Calculated properties

| Formula | Case | Theory | Ge-H distance (bond to the leaving group) [Å] | Magnitude of the imaginary frequency [cm-1] |
|---|---|---|---|---|
| transition state in the aqueous cleavage of the Ge-H bond of GeH(SiH3)2-H (a cluster model of SiGe) by F⁻ with NH4⁺ | 3 further explicit waters, etchant at 1 mol/L, its parts already together, direct path with no adduct; at this point: Ge-F forms, Ge-N forms, Ge-H breaks and H transfer | B3LYP-D4/C-PCM | 1.998 | 537 |